Calculated properties

| Crystal | Case | Method | Remark | Reaction energy of the ligand's uptake [eV] |
|---|---|---|---|---|
| fluorine-passivated wurtzite ZnO(10-10) with 11.9 fluorine atoms per nm² | reaction Zn(CH3)* + F* + Al(CH3)3(g) → Zn(CH3)2* + AlF(CH3)2(g) at a top Zn atom (originally bonded to 4 F and 1 O), lateral cell area of 1.34 nm² | r2SCAN+rVV10 | not checked against measurements; a state may be metastable; the surface is metastable, as it has a lower form | -0.22 |
| ZnF2(110) | reaction ZnH* + F* + H2(g) → ZnH2* + HF(g) at a top Zn atom (originally bonded to 5 F), 1.65 nm² cell | ωB97M-V//r2SCAN+rVV10 | not checked against measurements; a state may be metastable | 1.41 |
| (10-14) NiCl2 | reaction Ni* + PMe3(g) → Ni(PMe3)* at a top Ni atom (originally bonded to 5 Cl), lateral cell area of 1.44 nm² | ωB97M-V//r2SCAN+rVV10 | not checked against measurements | -1.53 |
| (100) HfF4 | reaction Hf* + F* + H(Me2amd)(g) → Hf(Me2amd)* + HF(g) (Me2amd = N,N'-dimethylacetamidinate) at a top Hf atom (originally bonded to 6 F), lateral cell area of 1.52 nm² | HSE06-D3(BJ)//r2SCAN+rVV10 | not checked against measurements | -0.52 |
| β-Si3N4(0001) with F and NH coverages of 6.0 and 6.0 nm⁻², respectively | reaction Si* + F* + HCl(g) → SiCl* + HF(g) at a top Si atom (originally bonded to 3 N and 1 F), lateral cell area of 1.50 nm² | HSE06-D3(BJ)//r2SCAN+rVV10 | not checked against measurements | 0.48 |
| sixfold-coordinated site on ScF3(100) | reaction Sc* + F* + SiCl4(g) → ScCl* + SiFCl3(g) at a top Sc atom (originally bonded to 6 F), lateral cell area of 1.62 nm² | r2SCAN+rVV10 | not checked against measurements | -0.50 |
| (0001) LaF3 | reaction La* + F* + Hacnac(g) → La(acnac)* + HF(g) (acnac = 4-iminopent-2-en-2-olate) at a top La atom (originally bonded to 9 F), lateral cell area of 1.33 nm² | rev-vdW-DF2//r2SCAN+rVV10 | not checked against measurements | 0.34 |
| surface-chlorinated monoclinic HfO2(-111) (Cl coverage: 9.2 atoms/nm²) | reaction Hf(CH3CN)* + CH3CN(g) → Hf(CH3CN)2* at a top Hf atom (originally bonded to 4 O and 3 Cl), lateral cell area of 1.31 nm² | r2SCAN+rVV10 | not checked against measurements; a state may be metastable; includes the strain of a crowded layer; may include a rearrangement of the surface | -0.51 |
| SnO2(110) (rutile, fluorinated, F coverage 9.3 nm⁻²) | reaction Sn* + F* + Al(CH3)3(g) → Sn(CH3)* + AlF(CH3)2(g) at a top Sn atom (originally bonded to 5 O and 1 F), lateral cell area of 1.29 nm² | HSE06-D3(BJ)//r2SCAN+rVV10 | not checked against measurements; a state may be metastable; sensitive to the slab's thickness | -1.69 |
| fluorine-terminated m-ZrO2(-111) with a F surface density of 18.0 nm⁻² | reaction Zr(C2H5)* + F* + C2H6(g) → Zr(C2H5)2* + HF(g) at a top Zr atom (originally bonded to already come out onto the surface, 6.4 Å from its site, and has 6 F), 1.33 nm² cell of a rebuilt version of the surface | r2SCAN+rVV10 | not checked against measurements; includes a rearrangement of the surface; the surface has many rebuilt forms, and lower ones may exist; the surface is metastable, as it has a lower form | 2.70 |
| β-ZrF4(100) with one extra ZrF4 unit | reaction Zr(NH3)* + NH3(g) → Zr(NH3)2* at the added Zr atom (originally bonded to 6 F), lateral cell area of 1.54 nm² | ωB97M-V//r2SCAN+rVV10 | not checked against measurements | -1.53 |
| (110) CuCl | reaction Cu(CNCH3)* + CNCH3(g) → Cu(CNCH3)2* at a top Cu atom (originally bonded to 3 Cl), lateral cell area of 1.60 nm² | ωB97M-V//r2SCAN+rVV10 | not checked against measurements; the whole slab distorted, so it may not be the real surface | -0.73 |
| LaCl3(10-10) | reaction La* + pyridine(g) → La(py)* (py = pyridine) at a top La atom (originally bonded to 8 Cl), 1.96 nm² cell | r2SCAN+rVV10 | not checked against measurements | -1.29 |
| (01-12) InF3 | reaction In* + PMe3(g) → In(PMe3)* at a top In atom (originally bonded to 6 F), lateral cell area of 1.17 nm² | rev-vdW-DF2//r2SCAN+rVV10 | not checked against measurements | -1.55 |
| fluorinated alpha-Al2O3(0001), 10.2 F/nm² | reaction Al* + F* + Hacac(g) → Al(acac)* + HF(g) at a top Al atom (originally bonded to 3 F and 3 O), 1.37 nm² cell of a rebuilt version of the surface | rev-vdW-DF2//r2SCAN+rVV10 | not checked against measurements; the starting site has a lower form; the surface has many rebuilt forms, and lower ones may exist | -1.46 |
| fivefold-coordinated site on the α-AlF3 (01-12) surface | reaction Al* + F* + Ga(NMe2)3(g) → Al(NMe2)* + GaF(NMe2)2(g) at a top Al atom (originally bonded to 5 F), lateral cell area of 1.92 nm² | HSE06-D3(BJ)//r2SCAN+rVV10 | not checked against measurements; a state may be metastable | 0.54 |
| bare bixbyite Y2O3(111) | reaction YCl3* + TMEDA(g) → YCl3(TMEDA)* (TMEDA = tetramethylethylenediamine) at a top Y atom (originally bonded to 5 O), 1.94 nm² cell | ωB97M-V//r2SCAN+rVV10 | not checked against measurements; a state may be metastable | 0.22 |
| (10-14) MgCl2 | reaction MgH* + Cl* + H2(g) → MgH2* + HCl(g) at a top Mg atom (originally bonded to 5 Cl), lateral cell area of 1.56 nm² | HSE06-D3(BJ)//r2SCAN+rVV10 | not checked against measurements | 2.20 |
| β-ZrF4(100) with one added ZrF4 unit | reaction Zr* + F* + Si(CH3)3(OCH3)(g) → Zr(OCH3)* + SiF(CH3)3(g) at the added Zr atom (originally bonded to 6 F), 1.54 nm² cell | rev-vdW-DF2//r2SCAN+rVV10 | not checked against measurements; a state may be metastable | -0.46 |
| amorphous-phase AlOF | reaction Al* + F* + Si(CH3)3(OCH3)(g) → Al(OCH3)* + SiF(CH3)3(g) at a top Al atom (originally bonded to 4 F and 2 O), 1.39 nm² cell of a rebuilt version of the surface | rev-vdW-DF2//r2SCAN+rVV10 | not checked against measurements; one site of one small amorphous model | -0.45 |
| bare (110) surface of rutile TiO2 | reaction Ti(OCH3)* + CH3OH(g) → Ti(OCH3)2* + H* (on O) at a top Ti atom (originally bonded to 5 O), lateral cell area of 1.15 nm² | ωB97M-V//r2SCAN+rVV10 | not checked against measurements; a state may be metastable; sensitive to the slab's thickness | -0.19 |
| clean Cr2O3(01-12) slab | reaction Cr(acac)* + Hacac(g) → Cr(acac)2* + H* (on O) at a top Cr atom (originally bonded to 5 O), lateral cell area of 1.32 nm² | RPBE//r2SCAN+rVV10 | not checked against measurements; a state may be metastable; crowded by its periodic images | 0.07 |
| (001) CuCl2 | reaction Cu* + NH3(g) → Cu(NH3)* at a top Cu atom (originally bonded to 4 Cl), lateral cell area of 1.67 nm² | rev-vdW-DF2//r2SCAN+rVV10 | not checked against measurements; a lower magnetic state may exist; its electronic state is in doubt | -0.17 |
| (001) SnF4 | reaction Sn(CH3)2* + F* + CH4(g) → Sn(CH3)3* + HF(g) at a top Sn atom (originally bonded to 6 F), lateral cell area of 1.65 nm² | rev-vdW-DF2//r2SCAN+rVV10 | not checked against measurements; a state may be metastable | 1.15 |